Q: What does PBEsol give for a tetragonal Ti$_{4}$CN(100) slab in #119 (4.2 Å thin film)?
A: The WF is 3.61 eV.

Q: What does optB88-vdW give for rhombohedral ordered InGaSb$_{0.75}$As$_{0.25}$Bi in #160 (remark: doubtful: it includes the strain energy of another functional's geometry)?
A: The energy relative to the composition-weighted average of InGaSbBi and InGaAsBi in their R3m forms is 11.53 meV atom⁻¹.

Q: What does PET-OMat-S (machine-learned potential) give for a neutral Ta-on-P antisite (TaP) (site 3 of 7) in TaWMo5P7 in P3m1, No. 156 (42-atom supercell, referenced to the pure elements)?
A: The formation enthalpy is 4.03 eV.

Q: What does r2SCAN give for the neutral point defect O$_{\mathrm{i}}$ in trigonal WHfC in #156 (27 atoms per supercell)?
A: The maximum host-atom displacement Δr$_{max}$ is 2.119 Å.